DFT results

compound, space group, functional, remark, result, expt.
La2YLuO6, P3m1, SevenNet-0 (machine-learned potential), -, elastic constant C11 188.8 GPa; elastic constant C12 143.4 GPa; elastic constant C13 78.35 GPa; elastic constant C33 145.6 GPa; elastic constant C44 54.17 GPa, -
MgSb2O6, P42/mnm, r2SCAN meta-GGA, -, elastic constant C11 254.5 GPa; elastic constant C13 118.5 GPa; elastic constant C33 410.8 GPa; elastic constant C44 107.4 GPa, -
ordered In0.25Ga0.75Sb, P-43m, DFT (PBEsol), -, elastic constant C11 73.45 GPa; elastic constant C12 36.23 GPa; highest zone-centre vibration of the computed cell 207.0 cm⁻¹, -
AgCuAl3, P3m1, EAM (force field), -, elastic constant C11 54.68 GPa; elastic constant C12 94.16 GPa; elastic constant C13 60.43 GPa; elastic constant C33 121.5 GPa; elastic constant C44 5.30 GPa, -
MoCoSi, F-43m, DFT (PBE), -, elastic constant C11 309.1 GPa; elastic constant C12 153.4 GPa; elastic constant C44 84.93 GPa; Poisson's ratio (Hill average) 0.324; longitudinal speed of sound in a polycrystal 6.646 km/s; transverse speed of sound in a polycrystal 3.393 km/s, -
Ca2MgP2O8, R-3m, MACE-MPA-0 (machine-learned potential), -, elastic constant C11 174.0 GPa; elastic constant C12 71.50 GPa; elastic constant C13 67.58 GPa; elastic constant C33 240.4 GPa; elastic constant C44 -3.04 GPa; highest zone-centre vibration of the computed cell 1130 cm⁻¹, -
caesium, Im-3m, PET-OMat-S (machine-learned potential), -, elastic constant C11 -3.81 GPa; elastic constant C12 5.50 GPa; elastic constant C44 -5.41 GPa, "C11 = 2.47 GPa (bcc, single crystal, 78 K), C12 = 2.08 GPa (0 K), C44 = 1.48 GPa (bcc, single crystal, 78 K)"
PdNiAl3, P3m1, EAM (force field), -, elastic constant C11 80.69 GPa; elastic constant C12 91.81 GPa; elastic constant C13 64.89 GPa; elastic constant C33 142.4 GPa; elastic constant C44 13.74 GPa, -
RuFe2Ni, P4/mmm, DFT (PBEsol), doubtful: the cell is unstable against strain in DFT, elastic constant C11 238.2 GPa; elastic constant C12 256.4 GPa; elastic constant C13 160.0 GPa; elastic constant C33 330.7 GPa; elastic constant C44 134.1 GPa, -
KInS2, I-42d, DFT (PBEsol), doubtful: the cell is unstable against strain in DFT, elastic constant C11 66.03 GPa; elastic constant C12 25.82 GPa; elastic constant C13 19.17 GPa; elastic constant C33 19.45 GPa; elastic constant C44 10.83 GPa, -
scandium orthoaluminate, R-3c, MACE-MPA-0 (machine-learned potential), doubtful: the cell is unstable against strain in DFT, elastic constant C11 177.7 GPa; elastic constant C12 391.7 GPa; elastic constant C13 87.88 GPa; elastic constant C33 287.6 GPa; elastic constant C44 82.78 GPa, -
V3BiSb, R-3m, PET-MAD-S 1.6 (machine-learned potential), -, elastic constant C11 193.4 GPa; elastic constant C12 103.6 GPa; elastic constant C13 54.90 GPa; elastic constant C33 176.5 GPa; elastic constant C44 13.26 GPa; highest zone-centre vibration of the computed cell 267.3 cm⁻¹, -